Simulation summary

PET-OMAD-S (machine-learned potential) run on ZrRhAl in P-62m finished: c44 = 70.26 GPa, Hill-averaged Poisson ratio = 0.359, isotropic aggregate V_P = 5.349 km s⁻¹, transverse acoustic velocity v_T in polycrystalline form = 2.507 km s⁻¹, Debye temperature from elastic constants = 328.0 K
MS1 run on Ca3La6BC2Ga3 in C2/m, No. 12, on the lattice of Ca3La6BC2Sn3 finished: D(E) averaged from about 0.4 eV below to about 0.4 eV above E_F = 0.934 states/eV per atom